Computed values

compound  space group  method  result
triclinic bismuth nickel oxide  -  r2SCAN+U  net spin moment 0.00 μB/atom
CuCrF8  Cmcm  derived from the RPA on the spins' coupling (on r2SCAN+U's orbitals)  E_FM − E_AFM for the lowest antiparallel configuration (RPA) 25 meV per magnetic atom